First-principles data

- palmierite-type Ba3Nb2O8 (R-3m), interstitial O: r²SCAN O binding energy (one added atom) -0.42 eV, volume change on inserting one O atom 0.3 Å³, ΔM_tot of the cell on adding one O atom 0.00 Bohr magnetons
- Cu2InLuO4 (R-3m), O self-interstitial (O_i): r²SCAN O binding energy (one added atom) 0.86 eV, volume change on inserting one O atom 1.1 Å³, ΔM_tot of the cell on adding one O atom 2 Bohr magnetons, absolute value of the volume change upon addition of a single oxygen atom 1.1 Å³
- KLi3SiO4 (I41/a), interstitial O: r²SCAN O binding energy (one added atom) -1.01 eV, volume change on inserting one O atom 12.8 Å³, ΔM_tot of the cell on adding one O atom 0.00 Bohr magnetons
- monoclinic LaNbO4, O self-interstitial (O_i): r²SCAN O binding energy (one added atom) -1.11 eV, volume change on inserting one O atom 9.7 Å³, ΔM_tot of the cell on adding one O atom 0.00 Bohr magnetons
- Gd2La4O9 (C2/m), O self-interstitial (O_i): r²SCAN O binding energy (one added atom) -0.08 eV, volume change on inserting one O atom 6.7 Å³, ΔM_tot of the cell on adding one O atom 0.00 Bohr magnetons
- cubic Nb3Sn, interstitial O (O_i): r²SCAN O binding energy (one added atom) 3.09 eV, volume change on inserting one O atom 10.6 Å³
- HfCoSn (F-43m), interstitial O: r²SCAN O binding energy (one added atom) 2.51 eV, volume change on inserting one O atom 7.7 Å³, ΔM_tot of the cell on adding one O atom 1.59 Bohr magnetons
- CdO4Rb2Si (C2221), O self-interstitial (O_i): r²SCAN O binding energy (one added atom) -0.76 eV, volume change on inserting one O atom 17.2 Å³, ΔM_tot of the cell on adding one O atom 0.00 Bohr magnetons
- Ba7O17V4 (R-3m), O self-interstitial (O_i): r²SCAN O binding energy (one added atom) 1.12 eV, volume change on inserting one O atom 10.5 Å³, ΔM_tot of the cell on adding one O atom 0.00 Bohr magnetons
- ZrIrPt (Pnma), interstitial O: r²SCAN O binding energy (one added atom) 1.99 eV, volume change on inserting one O atom 8.9 Å³, ΔM_tot of the cell on adding one O atom 0.00 Bohr magnetons
- A15 Nb3Si (Pm-3n), interstitial O (O_i): r²SCAN O binding energy (one added atom) 2.48 eV, volume change on inserting one O atom 12.4 Å³, ΔM_tot of the cell on adding one O atom 0.00 Bohr magnetons
- CsBa2NbO5 (I4/mcm), interstitial O: r²SCAN O binding energy (one added atom) 0.87 eV, volume change on inserting one O atom 62.1 Å³, ΔM_tot of the cell on adding one O atom 0.00 Bohr magnetons